Ca₂MnZrO₆ in P2₁/c, #14; r²SCAN+U; shear modulus: 101 GPa; Young's modulus: 256 GPa; Poisson ratio: 0.26; density: 4.61 g/cm³; hydrostatic bulk modulus: 180 GPa; universal anisotropy index: 0.13
Sc2Mg3Au2Zn in P-4m2; r²SCAN; shear modulus: 38.4 GPa; Young's modulus: 99.4 GPa; Poisson ratio: 0.29; density: 6.95 g/cm³; hydrostatic bulk modulus: 80.3 GPa; universal anisotropy index: 2.3
YSc₃Pd₈Sn₄ in R3̄m, #166; r²SCAN; shear modulus: 35.6 GPa; Young's modulus: 97.4 GPa; Poisson ratio: 0.37; density: 8.93 g/cm³; hydrostatic bulk modulus: 123 GPa; universal anisotropy index: 1.6
LaAu2GaAl4 in P4/nmm; r²SCAN; shear modulus: 57.8 GPa; Young's modulus: 146 GPa; Poisson ratio: 0.26; density: 7.52 g/cm³; hydrostatic bulk modulus: 102 GPa; universal anisotropy index: 0.20
ScZr₅N₄ in C2/m, #12; r²SCAN; shear modulus: 103 GPa; Young's modulus: 259 GPa; Poisson ratio: 0.26; density: 6.38 g/cm³; hydrostatic bulk modulus: 178 GPa; universal anisotropy index: 0.31
Sr₅In₂ in Ibam, #72; r²SCAN; shear modulus: 14.4 GPa; Young's modulus: 35.2 GPa; Poisson ratio: 0.22; density: 3.92 g/cm³; hydrostatic bulk modulus: 21.2 GPa; universal anisotropy index: 0.11
Cu₇Zn in Fm3̄m, #225; r²SCAN; shear modulus: 51.4 GPa; Young's modulus: 139 GPa; Poisson ratio: 0.35; density: 9.07 g/cm³; hydrostatic bulk modulus: 156 GPa; universal anisotropy index: 2.4
Fr₂KBiF₆ in Fm3̄m, #225; r²SCAN; shear modulus: 15.5 GPa; Young's modulus: 40.1 GPa; Poisson ratio: 0.29; density: 5.97 g/cm³; hydrostatic bulk modulus: 32.3 GPa; universal anisotropy index: 1.0